According to r2SCAN-L, Ti2Os (space group P-3m1, No. 164) has a density of electronic states g(E) within roughly 0.2 eV on either side of the Fermi level of 0.591 states/eV per atom, a near-EF spin polarization of 4.23 % and a largest atomic spin magnetic moment of 1.096 Bohr magnetons.

According to DFT (LDA), Sc3ZnAl2 (space group P4/mmm, No. 123) ((110) in-plane biaxial strain of +3%) has a density of electronic states g(E) within roughly 0.2 eV on either side of the Fermi level of 0.623 states/eV per atom, an energy relative to the unstrained structure of 19.03 meV per atom and a mean in-plane normal stress in the tension-positive convention of 5.286 GPa.

At the r2SCAN+D3(BJ) level, GeTe (space group Cmcm) shows a density of electronic states g(E) within roughly 0.2 eV on either side of the Fermi level of 0.181 states/eV per atom and a mean Fermi speed of 5.778 10⁵ m/s.

At the DFT (r2SCAN) level, TiMoCAs (space group P-6m2, No. 187) (keeping the TiNbCAs lattice) shows a density of electronic states g(E) within roughly 0.2 eV on either side of the Fermi level of 0.430 states/eV per atom.

According to DFT (LDA), TaAl (space group P213) has a density of electronic states g(E) within roughly 0.2 eV on either side of the Fermi level of 0.832 states/eV per atom.

At the LAK level, WH (space group P63/mmc) (-3% biaxial strain in the (0001) plane) shows a density of electronic states g(E) within roughly 0.2 eV on either side of the Fermi level of 0.359 states/eV per atom, a mean Fermi speed of 5.043 10⁵ m/s, an energy relative to the unstrained structure of 30.88 meV per atom and a mean in-plane normal stress in the tension-positive convention of -18.23 GPa.

At the r2SCAN-L level, Ru (space group Im-3m) shows a density of electronic states g(E) within roughly 0.2 eV on either side of the Fermi level of 2.062 states/eV per atom, a mean Fermi speed of 3.510 10⁵ m/s and a ΔE vs. HCP of 612.2 meV per atom.

At the HSE03 level, PdNi2AgCu2 (space group Cmmm, No. 65) shows a density of electronic states g(E) within roughly 0.2 eV on either side of the Fermi level of 0.270 states/eV per atom, a near-EF spin polarization of -8.30 % and a largest atomic spin magnetic moment of 0.973 Bohr magnetons.

At the r2SCAN-L level, MgAgSe2O6 (space group C2/m) shows a density of electronic states g(E) within roughly 0.2 eV on either side of the Fermi level of 0.265 states/eV per atom.

At the DFT (r2SCAN) level, Zr2Co (space group I4/mcm) shows a density of electronic states g(E) within roughly 0.2 eV on either side of the Fermi level of 1.045 states/eV per atom.

At the HSE03 level, ZrMoSe3Te (space group P3m1, No. 156) shows a density of electronic states g(E) within roughly 0.2 eV on either side of the Fermi level of 0.292 states/eV per atom.

At the hybrid DFT (HSE06) level, La2AsBi (space group R-3m, No. 166) shows a density of electronic states g(E) within roughly 0.2 eV on either side of the Fermi level of 0.088 states/eV per atom, a shear modulus (VRH average) of 36.27 GPa, a Young's modulus E in the Hill approximation of 90.56 GPa, a c11 of 103.9 GPa, a c12 of 31.62 GPa and a c13 of 43.46 GPa.

According to rev-vdW-DF2, PdPtBr6 (space group R-3, No. 148) has a density of electronic states g(E) within roughly 0.2 eV on either side of the Fermi level of 0.766 states/eV per atom.

According to DFT (r2SCAN), Rb2NaCaF6 (space group Fm-3m, No. 225) (remark: doubtful: the average over energy may be far from the value at the Fermi level itself, and can even change the other way) has a density of electronic states g(E) within roughly 0.2 eV on either side of the Fermi level of 2.053 states/eV per atom.

According to DFT (LDA), NbNiCuIn (space group F-43m, No. 216) (keeping the HfNiCuIn lattice) has a density of electronic states g(E) within roughly 0.2 eV on either side of the Fermi level of 0.573 states/eV per atom, a mean Fermi speed of 3.614 10⁵ m/s and a largest atomic spin magnetic moment of 0.000 Bohr magnetons.

According to DFT (r2SCAN), Ta2VCo2Ru (space group C2/m, No. 12) has a density of electronic states g(E) within roughly 0.2 eV on either side of the Fermi level of 1.014 states/eV per atom.

At the WC level, CaAgSn3 (space group I4mm, No. 107) shows a density of electronic states g(E) within roughly 0.2 eV on either side of the Fermi level of 0.356 states/eV per atom.

According to hybrid DFT (HSE06), CdSn2Se2Te (space group P3m1, No. 156) ((0001) in-plane biaxial strain of -3%) has a density of electronic states g(E) within roughly 0.2 eV on either side of the Fermi level of 0.035 states/eV per atom, an energy relative to the unstrained structure of 12.75 meV per atom and a mean in-plane normal stress in the tension-positive convention of -2.468 GPa.

At the WC level, zirconium dialuminide (space group P6/mmm, No. 191) (-4.5% axial strain along [1-100] at fixed cross-section) shows a density of electronic states g(E) within roughly 0.2 eV on either side of the Fermi level of 0.364 states/eV per atom and a mean Fermi speed of 6.538 10⁵ m/s.

According to DFT (LDA), Ca3Zn (space group P-6m2, No. 187) has a density of electronic states g(E) within roughly 0.2 eV on either side of the Fermi level of 1.183 states/eV per atom.

According to hybrid DFT (HSE06), In4SnS3 (space group I4/mmm, No. 139) (keeping the In4GeS3 lattice) has a density of electronic states g(E) within roughly 0.2 eV on either side of the Fermi level of 0.220 states/eV per atom.

At the DFT-PBEsol level, TaTi3C2N2 (space group P3m1, No. 156) (keeping the TaMo3C2N2 lattice) shows a density of electronic states g(E) within roughly 0.2 eV on either side of the Fermi level of 0.570 states/eV per atom.

At the DFT (LDA) level, La2CuO2 (space group I4/mmm, No. 139) shows a density of electronic states g(E) within roughly 0.2 eV on either side of the Fermi level of 0.420 states/eV per atom.

At the DFT (LDA) level, HfTaTi2N4 (space group I4/mmm) (on the lattice of HfZrTi2N4) shows a density of electronic states g(E) within roughly 0.2 eV on either side of the Fermi level of 0.446 states/eV per atom.